Crystal & Symmetry & Functional & Calculated widest gap in the density of states around E$_F$ [eV] & Calculated occupied-unoccupied gap [eV] \\
\hline
Ge$_3$N$_8$Si$_2$Sn & R$\bar{3}$m & optB88-vdW & 1.288 & 1.288 \\